Simulation summary

formula; space group; theory; result
Ni9Cu3Ge10Si2; P3; r2SCAN+rVV10; average volume per atom 12.8 Å3/atom
Ba2Sc2Te5; Pnma; r2SCAN meta-GGA; "crystal density 5.34 g/cm³; E_compound − E_competing phases 51 meV/atom; cohesive energy E_c 4.32 eV per atom"